NaAlGe (P4/nmm), r2SCAN structure
functional: DFT-r2SCAN
mean Fermi velocity: 4.53 ×10⁵ m/s

BaPdSn3 (I4mm), r2SCAN structure
functional: r²SCAN + spin-orbit coupling
mean Fermi velocity: 8.14 ×10⁵ m/s

Co6Ge6Hf (P6/mmm, hexagonal), r²SCAN geometry
functional: DFT-r2SCAN
mean Fermi velocity: 3.84 ×10⁵ m/s

Nb6Sn6Y (P6/mmm, hexagonal), r²SCAN geometry
functional: r²SCAN + spin-orbit coupling
mean Fermi velocity: 4.91 ×10⁵ m/s

Hf3P2 (Pnma), r2SCAN structure, axes b < c < a
functional: DFT-r2SCAN
mean Fermi velocity: 3.52 ×10⁵ m/s

GeNiY (Pnma, orthorhombic), geometry optimized at the r²SCAN level, axis convention b < a < c
functional: LAK
mean Fermi velocity: 4.27 ×10⁵ m/s

RhSn2 (I4/mcm, tetragonal), r²SCAN geometry
functional: DFT-HSE06
mean Fermi velocity: 9.04 ×10⁵ m/s

ScPdSi (Pnma), r2SCAN structure, axes b < a < c
functional: r²SCAN + spin-orbit coupling
mean Fermi velocity: 3.52 ×10⁵ m/s